Calculated properties

When Sr(SCN)2 (C2/c) is calculated with r²SCAN, the optical dielectric constant calculated with r2SCAN is 3.25.